First-principles data

Fe2Co2PdNi3 (Pmm2), +3% biaxial strain in the (001) plane by DFT (PBEsol) => lattice constant a 3.666 Å, lattice constant b 3.676 Å, lattice constant c 6.789 Å, density 9.294 g/cm³, mean distance to the nearest neighbour 2.463 Å, shortest distance from Pd to its first shell of neighbours 2.538 Å
monoclinic InSe (C2/m) by PET-OMAD-S+D3(BJ) (machine-learned potential) => shear modulus (Hill average) 19.70 GPa, Young's modulus (Hill average) 52.05 GPa, Poisson's ratio (Hill average) 0.321
Cu7InO4 (C2/m), -3% biaxial strain in the (001) plane by HSE06+D3(BJ) => calculated smallest direct gap 1.210 eV
ordered Mg0.5Cd0.5S0.5Se0.5 (Pmm2), -0.5% uniaxial strain along [010] by DFT (PBEsol) => lattice constant a 4.167 Å, lattice constant b 4.147 Å, lattice constant c 17.59 Å, density 4.060 g/cm³, mean distance to the nearest neighbour 2.517 Å, shortest distance from Mg to its first shell of neighbours 2.461 Å
AsPdSi (F-43m) by DFT-LDA => density of states within about 0.2 eV of the Fermi level 0.523 states/eV per atom, mean Fermi velocity 6.885 10⁵ m/s
CoCuW6 (Pm-3) by MS2 (remark: doubtful) => volume 14.4 Å³/atom
ordered Ba0.5Sr0.5TiO3 (P4/mmm) by optB88-vdW (remark: doubtful: the cells may differ in a second way, such as a distortion that only some of them made, so their differences needn't come from the stated change) => volume 12.6 Å³/atom
ordered ScGa0.5Al0.5O3 (P-6m2) by PW91 => calculated smallest direct gap 3.197 eV
B2NP (R3m), +1.5% biaxial strain in the (0001) plane by HSE06@PBE => calculated smallest direct gap 2.215 eV
Cd5HgS2Se4 (P3m1), +1.6% biaxial strain in the (0001) plane by DFT-LDA => energy relative to the unstrained cell 3.859 meV/atom, mean in-plane stress, positive in tension 1.459 GPa
tetragonal strontium tin oxide, +2.25% uniaxial strain along [001] by PET-OMat-S (machine-learned potential) => energy relative to the unstrained cell 4.375 meV/atom, uniaxial stress, positive in tension 4.432 GPa
SrPbZrHfO6 (I-4) by DFT (PBEsol) => formation energy -3.01 eV/atom
HILi2O (Pnma), +3.6% shear strain between [100] and [010] by PET-MAD-S 1.6+D3(BJ) (machine-learned potential) (remark: doubtful: it relaxed to a cell whose proportions differ from the given one's by over 8%) => energy relative to the unstrained cell 0.115 meV/atom, shear stress 0.092 GPa
BaPbSn2O6 (Amm2), -4.5% biaxial strain in the (100) plane, other dimensions held by DFT (PBEsol) => energy relative to the unstrained cell 71.71 meV/atom, mean in-plane stress, positive in tension -20.94 GPa
InScS3, sheet by HSEsol => calculated smallest direct gap 3.534 eV
BaSrZrSnO6 (P42/m) by r2SCAN meta-GGA (remark: doubtful) => hole mass (harmonic mean over directions) 2.050 m_e
Mo2AlC MAX phase (P63/mmc) by DFT (PBE) => volume 13.4 Å³/atom
Ta2W3Ge2Si8 (Fmm2), +3% biaxial strain in the (001) plane, other dimensions held by r2SCAN meta-GGA => density of states within about 0.4 eV of the Fermi level 0.247 states/eV per atom, energy relative to the unstrained cell 36.50 meV/atom, mean in-plane stress, positive in tension 12.86 GPa
Co4LaP4Y (C2/m), -1% biaxial strain in the (001) plane by DFT (PBE) => lattice constant a 10.31 Å, lattice constant b 3.861 Å, lattice constant c 7.838 Å, density 6.734 g/cm³, mean distance to the nearest neighbour 2.388 Å, shortest distance from Co to its first shell of neighbours 2.228 Å
ordered SnS0.6Se1.4 (Cm), +0.8% biaxial strain in the (010) plane by PBE+D3(BJ) (remark: doubtful) => hole mass (harmonic mean over directions) 0.778 m_e
AgAlPt2W12 (P2/m) by EAM (force field) => bulk modulus 293 GPa
disodium trisulfide (Cmc21) by PBE+D3(BJ) => formation energy -0.89 eV/atom [experimental value: Na2S3 (phase not stated): formation enthalpy -103.4 kcal/mol, or -0.8968 eV/atom (298 K)]
ordered GaP0.5Sb0.5 (P3m1), on the lattice of Al2PSb by PET-MAD-S 1.6 (machine-learned potential) (remark: without LO-TO splitting) => highest zone-center phonon 336 cm-1
CuZr (Cmcm), +1.5% biaxial strain in the (100) plane by EAM (force field) (remark: doubtful: it relaxed to a cell whose proportions differ from the given one's by over 8%) => energy relative to the unstrained cell 4.456 meV/atom, mean in-plane stress, positive in tension 2.661 GPa